When the C$_{O}$–Y$_{Zr}$ pair in HfZrO$_{4}$ (Pc, monoclinic) (polar orthorhombic phase, Hf and Zr in alternate (001) planes, charge +2, spin 1/2, on the O site with 2 Hf and 2 Zr at a mean 2.19 Å, about C1 symmetry, nucleus: O with 1 Zr at 2.09 Å, 2 Hf at 2.11 to 2.29 Å and 1 Y at 2.35 Å, 2.77 Å from the atom with the most spin) is calculated with PBEsol on HSE06 geometries, the ¹⁷O isotropic hyperfine coupling constant is -11.6 MHz, the A$_{dip}$(¹⁷O) (A∥ = A$_{iso}$ + 2A_dip) is -5.32 MHz, the ¹⁷O quadrupolar coupling constant C$_{Q}$ is -1.26 MHz and the net unpaired spin inside the atomic Voronoi polyhedron is 0.038 electrons. We ran transition-state theory on HSE06-D3(BJ)//r²SCAN+rVV10 with a ωB97M-V cluster correction on the reaction O-WCl4* + BEt3 → O-WEtCl3* + BEt2Cl (ligand swap with a co-reactant; following O-H* + WCl5 → O-WCl4* + HCl; the grafted W is bonded to one O and one OH of the surface) on α-cristobalite SiO2(101) with 4.9 single silanols per nm² (1.63 nm² cell) (remark: not checked against measurements; the reference surface relaxed to a lower form) and found that its lg(k/s⁻¹), adsorbed state → TS, at 100 °C is -2.4, its lg(k/s⁻¹), adsorbed state → TS, at 200 °C is 0.7, its lg(k/s⁻¹), adsorbed state → TS, at 300 °C is 2.7 and its lg(k/s⁻¹), adsorbed state → TS, at 400 °C is 4.1. We ran LAK with a full core hole on r²SCAN geometries on an O atom (neighbours Ga at 1.80 Å (which has 4 O), In at 2.03 Å (5 O)) in a-InGaZnO (In:Ga:Zn = 1:4:1) (defect-free, quenched sample 2, 1 eV broadening, energy scale calibrated to ZnO's measured peak) (remark: not checked against measurements; a learned potential made the glass) and found that its O K-edge XANES peak height (absolute cross section, peak 1 of 2) is 0.99 Mb and its oxygen K-edge photoabsorption cross section at peak 2 of 2 is 0.58 Mb. We ran r²SCAN-D4//ωB97X-D3(BJ) on the gas-phase conversion of MoI$_{4}$ to Mo(OOH)I$_{3}$ via protonolysis by H$_{2}$O$_{2}$ with release of HI (remark: the same calculation in ωB97M-V missed its lab check on activation energies) and found that its transition-state enthalpy relative to the separated reactants at 298 K for the triplet pathway is 15.8 kJ/mol. When the aqueous oxidation of the Si-Ge bond of SiH2(OH)-GeH3 (a cluster model of SiGe) by H2O2 with F⁻ (3 further explicit waters, etchant at 1 mol/L, its parts already together, multistep oxidation) is calculated with ωB97M-V/C-PCM//B3LYP-D4 (remark: this method missed its lab check), the ΔG of the reactant complex vs. separated reactants (25 °C) is 16.7 kJ/mol, the ΔG‡(TS1) vs. separated reactants (Si–O formation + H transfer, 25 °C) is 45.8 kJ/mol, the ΔG of the first intermediate (adduct) vs. separated reactants at 25 °C is 34.2 kJ/mol, the ΔG(separated reactants → TS2) at 25 °C with 2 H transfers in TS2 is 53.1 kJ/mol, the Gibbs free energy of the second intermediate (adduct) relative to the separated reactants at 25 °C is 40.0 kJ/mol and the TS3 Gibbs energy relative to the separated reactants at 25 °C (Ge-O formation, Si-Ge rupture, O-O rupture, H transfer) is 59.6 kJ/mol. When the elementary step CHCHCCHC* + * → CHCCHC* + CH* on Ir(100) is calculated with rev-vdW-DF2 (remark: this method missed its lab check), the intrinsic activation energy of the surface step, from the adsorbed reactant is 1.25 eV. We ran DFT (r2SCAN) on an O atom (bonded to 2 In and 2 Zn; 3.52 Å from the defect) at interstitial H (charge +1; as a hydroxyl; nearest metals Zn at 2.3 Å, Zn at 2.3 Å, Zn at 2.6 Å, In at 2.6 Å and In at 2.8 Å) in amorphous In-Zn oxide (In:Zn = 1:1) (remark: not checked against measurements; a learned potential made the glass; without the cell's charged background, about 0.2 eV higher per unit of positive charge; with the core hole its sign may differ) and found that its O 1s BE shift (initial state only) vs. mean O BE of the defect-free film is 0.30 eV and its O 1s BE shift (initial state only, same atom, defective minus pristine) is 0.10 eV. We ran HSE06 on r²SCAN geometries on Li_i at the P core of the full 60° dislocation in InP (F-43m, cubic) (Burgers vector 1/2⟨110⟩, line along ⟨110⟩, glide plane (111), core structure: glide set, with a 5/7 ring and a single period, one defect per 16.7 Å of line) (remark: the same calculation in r2SCAN missed its lab check in Si; includes the potential of a charged line, which depends on the cell) and found that its dislocation binding energy for a Fermi level 0.81 eV above the valence band maximum, positive if attractive is 0.53 eV and its dislocation binding energy for a Fermi level 1.2 eV above the valence band maximum, positive if attractive is 0.53 eV. When B–O bond breaking by HF$_{2}$⁻(aq) in the B(OH)$_{2}$-OSi(OH)$_{3}$ cluster model of borosilicate glass (1 further explicit water, etchant at 1 mol/L, associative path) is calculated with r²SCAN-D4/SMD//B3LYP-D4 (remark: this method missed its lab check; the change with temperature is unreliable; with so few waters the barrier may be far off), the log10(k$_{Eyring}$/s⁻¹) per bond at 80 °C with 1 mol/L etchant is 5.9. We ran r²SCAN ΔSCF on r²SCAN+rVV10 geometries on a C atom (in C2H6N; bonded to 3 H and N; one of 4 alike) of the adsorbed product of the step Hf(NMe2)3* → Hf(NMe2)2* + NMe2* (earlier: Hf(NMe2)4 dissociates at its bond to NMe2) on bare anatase TiO2(101) (coverage 0.86 per nm²) (remark: not checked against measurements; the product may have lower forms) and found that its C 1s CLS referenced to C bonded to 3 H and N in free Hf(NMe2)4, average of 8 like atoms is -0.36 eV, its ground-state (initial-state) contribution to the C 1s binding-energy shift relative to C bonded to 3 H and N in gaseous Hf(NMe2)4, averaged over 8 such atoms is 0.99 eV and its final-state (screening) contribution to the C 1s core-level shift relative to C bonded to 3 H and N in gaseous Hf(NMe2)4, a mean over 8 such atoms is -1.35 eV. When the aqueous oxidation of the Ge-H bond of Ge(GeH3)3-H (a cluster model of germanium) by H2O2 with NH3 (3 further explicit waters, etchant at 1 mol/L, its parts already together, one-step oxidation) is calculated with LC-ωPBE-D3(BJ)/SMD//B3LYP-D4 (remark: this method missed its lab check), the ΔG of the reactant complex vs. separated reactants (25 °C) is 20.9 kJ/mol, the TS free energy vs. isolated reactants (Ge-O and H-O made, Ge-H and O-O broken, with H transfer) at 25 °C is 165.1 kJ/mol and the ΔG of the product complex vs. separated reactants (25 °C) is -332.2 kJ/mol. We ran RPBE//rev-vdW-DF2 on NbI$_{5}$ adsorbed on Si-terminated NbSi$_{2}$(10-12) precovered with 7.8 Cl per nm² (1.53 nm² cell) (remark: the same calculation in rev-vdW-DF2 missed its lab check on clean surfaces; the surface itself rearranges; the layer rearranges into a lower form than its reference; an adsorbed state may be short-lived; it may split as it lands; the layer has a lower arrangement that the search missed) and found that its energy of adsorption (negative = exothermic) is 0.40 eV.